## amorphous HfO2 with 6.7 OH per nm², reaction GaCl3 → GaCl2* + Cl*, 1.19 nm² cell
r2SCAN+rVV10 results
remark: one patch of a glass that a learned potential made; other bonds change too
d_Ga-O (new bond, product state): 1.86 Å
d_Cl-Hf (new bond, product state): 2.52 Å